DFT results

| Formula | Symmetry | Case | Theory | Remark | ²⁹Si Fermi contact term [MHz] | A$_{dip}$(²⁹Si) (A∥ = A$_{iso}$ + 2A_dip) [MHz] |
|---|---|---|---|---|---|---|
| diamond cubic Si | Fd-3m | Au on Si's site next to Sn on Si's site, charge 0, spin 1/2, about Cs symmetry, nucleus: Si with 3 Si at 2.32 to 2.37 Å and 1 Au at 2.40 Å, with the most spin, mean of 2 alike | DFT-HSE06 | the isotropic part lacks core polarization | -91.4 | -24.2 |
| 4H-SiC | P6$_{3}$mc, no. 186 | C–Ti complex (C$_{\mathrm{i}}$–Ti$_{\mathrm{Si}}$), 4H polytype, charge +1, spin 1/2, on the quasi-cubic site of Si, about Cs symmetry, nucleus: Si with 4 C at 1.84 to 1.89 Å, 3.26 Å from the atom with the most spin, mean of 2 alike | r2SCAN on HSE06 geometries | this charge is never the stable one; the isotropic part lacks core polarization | -8.59 | -0.74 |